Computed values

Task: estimate the transition-state theory on r2SCAN+rVV10 result for the reaction [C4H11O3Si]H* + Hf(NMe2)4 → [C4H11O3Si]Hf(NMe2)3* + HNMe2 (Hf(NMe2)4 = tetrakis(dimethylamido)hafnium) at a full inhibitor layer of butyltrihydroxysilane (bound by Si(nBu)(OH)3 → SiC4H11O3* + ½ H2; 5.1 per nm²) on Ru(0001) (clean surface) (1.57 nm² slab cell, gas phase at 10 Pa) (remark: not checked against measurements; an unconfirmed saddle; with estimated vibrations).
Answer: Arrhenius activation energy of the surface reaction starting from the adsorbed state at 250 °C 1.46 eV, lg(A/s⁻¹) for the forward reaction of the adsorbed reactant, T = 250 °C 8.6, log10 of the forward rate constant from the adsorbed state (s⁻¹) at 250 °C -5.5 and decadic logarithm of the reaction probability per incident molecule at 250 °C -19.2

Q: What does transition-state theory on optB88-vdW//r2SCAN+rVV10 give for the reaction C4H12NSi* → CH3* + C3H9NSi* at a full inhibitor layer of bis(dimethylamino)dimethylsilane (bound by SiMe2(NMe2)2 → SiC4H12N* + C2H6N*; 1.1 per nm²) on clean TiN(100) (1.78 nm² supercell) (remark: r2SCAN+rVV10 missed its lab check on layers' densities and losses; faster ways of decomposing weren't searched; the product can fall back, so it assumes a further step that takes 1 s; the products may lie far above their lowest places; with estimated vibrations)?
A: The log10 of the site-normalised net rate (s⁻¹) at 150 °C, parallel reactions not considered is -16.9, the log10 of the site-normalised net rate (s⁻¹) at 250 °C, parallel reactions not considered is -13.8, the log10 of the site-normalised net rate (s⁻¹) at 350 °C, parallel reactions not considered is -11.6 and the log10 of the site-normalised net rate (s⁻¹) at 450 °C, parallel reactions not considered is -10.1.

Q: What does r2SCAN+rVV10 give for the reaction MoF6 → MoF5* + F* at a full inhibitor layer of (dimethylamino)trimethylsilane (bound by SiMe3(NMe2) → SiC5H14N* + ½ H2; 2.0 per nm²) on W(110) (clean surface) (1.48 nm² supercell) (remark: an unconfirmed saddle; the inhibitors move aside, over an unknown barrier)?
A: The interatomic distance between the reacting molybdenum and fluorine atoms at the transition state is 2.87 angstrom and the interatomic distance between the reacting fluorine and tungsten atoms at the transition state is 1.98 angstrom.

Q: What does rev-vdW-DF2//r2SCAN+rVV10 give for MoO2Cl2 adsorbed on a full inhibitor layer of bis(dimethylamino)dimethylsilane (bound by SiMe2(NMe2)2 + H* → SiC4H12N* + C2H7N; 1.7 per nm²), less one molecule per cell, on a-HfO2 with an OH site density of 6.7 sites/nm² (1.19 nm² supercell) (remark: not checked against measurements; includes a rearrangement of the surface; one patch of a glass that a learned potential made)?
A: The energy change on adsorption of the intact molecule (negative if bound) is -1.25 eV.